Computed values

Task: estimate the HSE06 on r2SCAN geometries result for Cd-doped 4H-SiC (P6₃mc, 3.0×10²¹ cm⁻³, 6.25% of C sites substituted) (ordered array of neutral impurities on hexagonal (h) sites, 4 nearest-neighbor Si, pure host's r2SCAN lattice, local symmetry 3m, spin-orbit coupling neglected) (remark: not checked against measurements; the structure may be peculiar to so small a cell; another form is close in energy, and other methods may prefer it).
Answer: theoretical band center of the second-lowest in-gap dopant band relative to E_VBM 2.41 eV, theoretical bottom of impurity band 2 in the band gap, counted from lowest, above the valence-band edge 1.98 eV, theoretical E_top(second-lowest impurity band, in gap) − E_VBM 2.63 eV, occupation of the second-lowest in-gap impurity band 100 %, Cd projection of the second impurity band up from the bottom of the gap 30 % and localization on the atoms neighbouring Cd of the second-lowest in-gap impurity band 28 %

Task: estimate the PBEsol result for the band of the Si-O stretch of O bonded to Hf and Si (mixed with the Hf-O stretch of O bonded to Hf and Si; one mode per cell) at the reacting site after the step O-HfI3* + H2S → O-HfI2(SH)* + HI (earlier: HfI4 binds at O-H and loses I as HI) on α-cristobalite SiO2(101) slab bearing 4.9 single silanols (≡Si-OH) per square nanometer of surface (slab model with a cell area of 1.6 nm²) (remark: not checked against measurements; the product may have lower forms).
Answer: per-cell infrared absorption intensity for light polarized normal to the surface 170 km/mol